Simulation summary

With r²SCAN, we obtain for an O atom (bonded to 1 In and 2 Zn; 3.63 Å from the defect) at an O vacancy (charge +2; the missing O was bonded to 2 In, 1 Ga and 1 Zn; nearest metals In at 2.3 Å, Zn at 2.5 Å, Ga at 2.8 Å, In at 2.8 Å and Ga at 3.0 Å) in amorphous In-Ga-Zn oxide (In:Ga:Zn = 1:1:2) (remark: not checked against measurements; a learned potential made the glass; without the cell's charged background, about 0.2 eV higher per unit of positive charge; with the core hole its sign may differ) an initial-state O 1s core-level binding energy shift relative to the O average in the defect-free film of -0.51 eV and an initial-state O 1s core-level binding energy shift relative to the same atom in the defect-free structure of 0.03 eV.
With rev-vdW-DF2, we obtain for the reaction Rh(acac)(CO)₂* → Rh(CH₃C(O)CHC(CH₂)O)(CO)₂* + H* on Rh(111) precovered with 7.6 CO per nm² (1.57 nm² cell, acac: acetylacetonate) (remark: the barrier may be far too high, as the path may not begin at the reactant's lowest pose) a C-H bond length in the transition state (breaking bond) of 1.45 angstrom, a magnitude of the imaginary vibrational wavenumber at the saddle point, slab kept rigid of 751 cm^-1, a Bader charge on the adsorbate in the transition state (net) of 0.09 e and a zero-point energy correction to the forward activation energy of -0.14 eV.
Calculations on atomic N adsorbed on bare Ag(111) (coverage 0.87 per nm²) with RPBE (remark: the same calculation in r2SCAN+rVV10 missed its lab check) yield an adsorption energy E_ads (negative = exothermic) of -1.87 eV and an E_ads (vs. ½ N₂) of 3.19 eV.
Calculations on Si–O bond cleavage in the silicon oxynitride cluster model Si(NH₂)₃-OSiH₃ by H₂F₃⁻ in aqueous solution (with 3 extra explicit water molecules and 1 M etchant, via an associative route) with PBE0-D3(BJ)/SMD//B3LYP-D4 (remark: this method missed its lab check) yield a ΔG(INT3, adduct) vs. separated reactants at 25 °C of -43.1 kJ/mol, a G(TS4) − G(separated reactants) for Si–O cleavage with H transfer at 25 °C of 3.0 kJ/mol and a product-complex free energy at 25 °C, referenced to the free reactants of -42.9 kJ/mol.
With optB86b-vdW, we obtain for a stack of 5 WS₂ monolayers in AbA CaC AcA CaC AcA order (stacking sequence read from the bottom up, capital letters denote anions) (remark: not checked against measurements; this method probably binds layers somewhat too strongly) a per-interface interlayer cohesive energy of 25.33 meV/Å².
With DD-r2SCAN, we obtain for Hᵢ-S(O) in α-quartz silica (net spin moment: 0 μB for charge +1, 1 μB for charge 0, metastable defect configuration for charge 0) (remark: one charge is never the lowest (negative U)) a ΔQ in the one-dimensional configuration coordinate diagram (+1/0) of 2.47 amu^½ Å and a maximum atomic displacement between charge states +1 and 0 of 1.42 angstrom.
With r²SCAN, we obtain for Si(Al) in InAlP₂ in P4̄m2 a Bader charge on Si for defect charge state q = +1 of 1.99 e.
With TASK, we obtain for an O vacancy near the SiO₂/Al₀.₂₅Ga₀.₇₅N interface, polar faces of Al₀.₂₅Ga₀.₇₅N (within amorphous SiO₂, 1.0 Å from interface 1 (Al₀.₂₅Ga₀.₇₅N (0001), metal face, against SiO₂), site bound to 1 Al + 1 Si) (remark: one site in one model; includes a wider rearrangement of the stack; the same calculation in HSE06 missed its lab check) an effective correlation energy U (negative for negative-U behavior), charge state +1 of -0.67 eV.
Calculations on I(ads) on CoSi₂(111) (Si termination, PF₃ precoverage 1.8 nm⁻²) (periodic surface cell of 1.12 square nanometres) with rev-vdW-DF2 (remark: this method missed its lab check on clean surfaces) yield an E_ads (negative if bound) of -2.44 eV and a change in adsorbate binding energy from the clean surface (positive = weakened, negative = strengthened) of 0.08 eV.
Calculations on Cd on Si's site in Si2CN4 in Aea2 with DD-RSH-CAM yield a transition level (4+/3+) above E_v of 0.43 eV, a transition level (4+/3+) below E_c of 7.03 eV, a triple donor level (3+/2+) above E_v of 0.69 eV, a triple donor level (3+/2+) below E_c of 6.77 eV, a transition level (2+/-) above E_v of 1.96 eV and a transition level (2+/-) below E_c of 5.50 eV.
With PBEsol on HSE06 geometries, we obtain for Y(Al)-C(O) in sapphire (alumina) (charge +3, spin 1/2, about C1 symmetry, nucleus: Y with 9 O at 2.01 to 3.01 Å and 1 C at 2.31 Å, part of the defect, 2.31 Å from the atom with the most spin) (remark: the isotropic part lacks core polarization) a ⁸⁹Y Fermi contact coupling a_iso of -12.5 MHz and an axial component b of the ⁸⁹Y hyperfine tensor (where A∥ = a + 2b) of -2.45 MHz.
With r2SCAN+rVV10, we obtain for the reaction Zr-O + HCl → Zr-Cl + H-O of one molecule with one Zr-O bond in glassy Zr₂Al₂O₇ (for cleavage of one typical Zr–O bond of length 2.32 Å, Zr center bound to 8 O, departing O bound to 2 Al and 2 Zr, angles at O of 95°, 97° and 107° to the bond) (remark: this method missed its lab check on reaction energies; a learned potential made the glass; other bonds change too; the search is unsure in glasses with a metal; the molecule falls apart with no barrier; the attacked bond doesn't fully break) a reaction free energy ΔG (T = 25 °C, p = 1 bar for each gas) of 2.53 eV, a reaction free energy ΔG (T = 400 °C, p = 1 bar for each gas) of 3.17 eV and a reaction free energy ΔG (T = 900 °C, p = 1 bar for each gas) of 4.02 eV.
Calculations on P diffusion in bulk Mo with r²SCAN (remark: this method missed its lab check) yield a ΔE_sub of P relative to the most stable P state there of 0.00 eV, a substitutional phosphorus–molybdenum vacancy pair energy relative to the most stable phosphorus state there of 2.67 eV and a P interstitial(cy) energy relative to the P ground-state configuration there of 3.84 eV.
Calculations on a short-circuited Mo(110)/ZrO₂(001)/Mo(110) capacitor with a polar Pca2_1 film (8 cation planes thick, bcc Mo strained to fit the film, abrupt single-domain model, polarization counted from cubic fluorite, with 1/2 H added for each outermost cation at its top interface, polarized toward the top interface, planes counted from the interface that the polarization points away from) with r2SCAN+rVV10 (remark: not checked against measurements) yield a PDOS of cation plane 1 at the Fermi level of 0.091 per eV per cation, a PDOS of cation plane 2 at the Fermi level of 0.0057 per eV per cation, a PDOS of cation plane 3 at the Fermi level of 0.00030 per eV per cation, a PDOS of cation plane 4 at the Fermi level of 2.8e-05 per eV per cation, a PDOS of cation plane 5 at the Fermi level of 6e-05 per eV per cation and a PDOS of cation plane 6 at the Fermi level of 0.00072 per eV per cation.
With rev-vdW-DF2, we obtain for HCOOH* → COOH* + H* on Ir(111) precovered with 2.9 CH₂CHCH₂/nm² (periodic surface cell of 1.03 square nanometres) (remark: this method missed its lab check on clean surfaces' barriers) an activation barrier relative to the adsorbed reactant of 0.66 eV, a reverse activation barrier from the separately adsorbed products of 1.43 eV and a change in apparent activation energy relative to the clean surface, both measured from the gas phase of 0.12 eV.
Calculations on Cd(Li) in ferroelectric lithium tantalate with DD-RSH-CAM yield a r_min(Cd–O), charge state q = +1 of 2.15 angstrom, an off-center distance of the Cd dopant, charge state +1 of 0.24 angstrom, a r_min(Cd–O), charge state q = 0 of 2.15 angstrom and an off-center distance of the Cd dopant, charge state 0 of 0.21 angstrom.